Simulation summary

PBEsol gives IrLaGe2 (Cmcm, orthorhombic) a formation energy of -0.84 eV per atom.